Calculated properties

Q: What does DFT-HSE06 give for Si_3≡Si• with added OH near the interface of HfSiO₄ on Si(001) (interface 2 (lower Si(001) face in contact with HfSiO₄), 0.6 Å into the Si) (remark: one site in one model; the site was built around H, so may be tight; a lower structure may be missing; its depth differs with its charge; not checked against measurements)?
A: The E_bind (>0 = bound) relative to free OH•, charge 0 before and after is 4.71 eV, the E_bind (> 0 for bound) with respect to free OH•, E_F at VBM(Si) is 4.62 eV, the ΔE_b (positive if bound) vs. free •OH, E_F = (E_VBM + E_CBM)/2 of Si is 4.71 eV and the binding energy of OH relative to the free radical (positive = bound), Fermi energy at the Si conduction band edge is 4.44 eV.